transition-state theory on optB88-vdW//r²SCAN+rVV10 gives the reaction BuSH → SBu* + H* (by S-H scission, opening one of the surface's Si-O bonds; BuSH = butanethiol) on hydroxylated α-cristobalite SiO₂(101) (4.9 single silanols/nm²) (at a gas pressure of 10 Pa, in a 1.63 nm² simulation cell) (remark: r2SCAN+rVV10 missed its lab check on sticking probabilities; the product can fall back, so it assumes a further step that takes 1 s; with estimated vibrations) a lg(r_net / s⁻¹) per site, competing pathways excluded, T = 150 °C of -25.5, a lg(r_net / s⁻¹) per site, competing pathways excluded, T = 250 °C of -23.5, a lg(r_net / s⁻¹) per site, competing pathways excluded, T = 350 °C of -22.1 and a lg(r_net / s⁻¹) per site, competing pathways excluded, T = 450 °C of -21.1.
transition-state theory on r²SCAN+rVV10 gives the reaction Ru(cymene)(chd) → C16H21Ru* + H* (by C-H scission; Ru(cymene)(chd) = (1,3-cyclohexadiene)(p-cymene)ruthenium) at a full inhibitor layer of butanethiol (bound by BuSH → C4H9S* + ½ H2; 5.7 per nm²), less one molecule per cell, on bare Ru(0001) (1.57 nm² cell, gas at 10 Pa) (remark: not checked against measurements; an unconfirmed saddle; assumes that the H is carried off; with estimated vibrations) a lg(r_net / s⁻¹) per site, competing pathways excluded, T = 150 °C of -5.0, a lg(r_net / s⁻¹) per site, competing pathways excluded, T = 250 °C of -4.6 and a lg(r_net / s⁻¹) per site, competing pathways excluded, T = 350 °C of -4.3.
transition-state theory on optB88-vdW//r²SCAN+rVV10 gives the reaction N-H* + Mo(NtBu)2(NMe2)2 → N-Mo(NtBu)2(NMe2)* + HNMe2 (Mo(NtBu)2(NMe2)2 = bis(tert-butylimido)bis(dimethylamido)molybdenum) at a full inhibitor layer of acetic acid (bound by AcOH + NH2* → C2H3O2* + NH3; 4.3 per nm²), less one molecule per cell, on a-Si₃N₄ with 4.3 NH₂/nm² and 4.3 NH/nm² (at a gas pressure of 10 Pa, in a 1.16 nm² simulation cell) (remark: not checked against measurements; an unconfirmed saddle; its edge-sharing tetrahedra may be unusually reactive; one patch of a glass that a learned potential made; the separated products may be too high; the slab has a lower form; with estimated vibrations) a lg(r_net / s⁻¹) per site, competing pathways excluded, T = 150 °C of -11.9, a lg(r_net / s⁻¹) per site, competing pathways excluded, T = 250 °C of -10.9 and a lg(r_net / s⁻¹) per site, competing pathways excluded, T = 350 °C of -10.2.
transition-state theory on HSE06-D3(BJ)//r²SCAN+rVV10 predicts that the reaction C2H2N3* + H* → triazole at a full inhibitor layer of 1,2,4-triazole (bound by triazole + OH* → C2H2N3* + H2O; 4.2 per nm²) on a-HfO₂ with an OH site density of 6.7 sites/nm² (1.19 nm² periodic slab model) (remark: r2SCAN+rVV10 missed its lab check on layers' densities and losses; one patch of a glass that a learned potential made; other bonds change too; the loss may only thin the layer) has a lg(r_net / s⁻¹) per site, competing pathways excluded, T = 150 °C of -2.7, a lg(r_net / s⁻¹) per site, competing pathways excluded, T = 250 °C of 1.3, a lg(r_net / s⁻¹) per site, competing pathways excluded, T = 350 °C of 4.0 and a lg(r_net / s⁻¹) per site, competing pathways excluded, T = 450 °C of 5.9.
transition-state theory on optB88-vdW//r²SCAN+rVV10 gives the reaction MoCl5 → MoCl4* + Cl* at a full inhibitor layer of pyrrole (bound by pyrrole → C4H4N* + ½ H2; 4.7 per nm²) on bare tungsten(110) (at a gas pressure of 10 Pa, in a 1.48 nm² simulation cell) (remark: not checked against measurements; each molecule is taken to wait as the bound ion; from a constrained structure, not a true saddle; the adsorbed precursor is ionized, so this holds only at about one per cell; the product can fall back, so it assumes a further step that takes 1 s; the top may be a constrained point on the way into the layer; with estimated vibrations) a lg(r_net / s⁻¹) per site, competing pathways excluded, T = 250 °C of -11.5, a lg(r_net / s⁻¹) per site, competing pathways excluded, T = 400 °C of -9.1 and a lg(r_net / s⁻¹) per site, competing pathways excluded, T = 550 °C of -9.0.